{"compound": "FeC₄O₄", "space_group": "Ibam, #72", "system": "-1% uniaxial strain along [100]", "method": "r2SCAN0", "theoretical band gap Eg [eV]": 4.19}
{"compound": "TaLaN₂O", "space_group": "Fmmm, #69", "system": "+1.5% uniaxial strain along [100]", "method": "r²SCAN", "total energy per atom referenced to zero strain [meV atom⁻¹]": 2.974, "σ (uniaxial, tension positive) [GPa]": 4.973}